Computed values

Q: What does HSE06 give for Sn2GaZnBa (I-4m2, tetragonal) (remark: doubtful: it includes the strain energy of another functional's geometry)?
A: The ΔE_f is -0.4 eV per atom.

Q: What does rev-vdW-DF2 give for InPt2Mg (P4/mmm, tetragonal)?
A: The ΔE_f is -0.7 eV per atom.

Q: What does r2SCAN give for Cs2S (Fm-3m, cubic)?
A: The ΔE_f is -1.2 eV per atom.
When Cs2S (Pnma) is measured, the formation enthalpy is -359.8 kJ/mol (single crystal, 298 K).

Q: What does PBEsol give for Co2Zn2Si (P-3m1)?
A: The ΔE_f is -0.2 eV per atom.

Task: estimate the r2SCAN result for Ti4PtAg (P4/mmm).
Answer: ΔE_f -0.4 eV per atom

Task: estimate the MACE-MPA-0 (machine-learned potential) result for In2CaBaAsP (C2/m, monoclinic).
Answer: ΔE_f -0.6 eV per atom

Task: estimate the TPSS result for Sn2Au2Ba (P21/m, monoclinic) (remark: doubtful: it includes the strain energy of another functional's geometry).
Answer: ΔE_f -0.6 eV per atom

Task: estimate the MACE-MPA-0 (machine-learned potential) result for InKO2 (P63/mmc, hexagonal).
Answer: ΔE_f -1.7 eV per atom

Task: estimate the r2SCAN result for Pb3Si5 (Cm, monoclinic).
Answer: ΔE_f 0.3 eV per atom

Q: What does revTPSS give for In2Al3As5 (R3m) (remark: doubtful: it includes the strain energy of another functional's geometry)?
A: The ΔE_f is -0.3 eV per atom.

Q: What does LAK give for PtTiNb6 (Pm-3, cubic)?
A: The ΔE_f is -0.3 eV per atom.

Q: What does LDA give for AlInBP3 (P3m1, trigonal)?
A: The ΔE_f is -0.1 eV per atom.